DFT results

At the r2SCAN+rVV10 level, Ba5Ga4Te4S7 (space group Imm2) shows an average partial charge on barium by Bader partitioning of 1.48 e, an average partial charge on gallium by Bader partitioning of 1.02 e, an average partial charge on tellurium by Bader partitioning of -0.80 e and an average partial charge on sulfur by Bader partitioning of -1.18 e.

At the r2SCAN meta-GGA level, Ce2Ir3Be (space group R-3m) shows an average partial charge on cerium by Bader partitioning of 1.34 e, an average partial charge on iridium by Bader partitioning of -1.39 e and an average partial charge on beryllium by Bader partitioning of 1.48 e.

According to r2SCAN meta-GGA, Na2VOF5 (space group P1) has an average partial charge on sodium by Bader partitioning of 0.91 e, an average partial charge on vanadium by Bader partitioning of 2.51 e, an average partial charge on oxygen by Bader partitioning of -0.80 e and an average partial charge on fluorine by Bader partitioning of -0.71 e.

According to r2SCAN+U, Cs2UI5Cl (space group I4mm) has an average partial charge on cesium by Bader partitioning of 0.87 e, an average partial charge on uranium by Bader partitioning of 2.10 e, an average partial charge on iodine by Bader partitioning of -0.63 e and an average partial charge on chlorine by Bader partitioning of -0.68 e.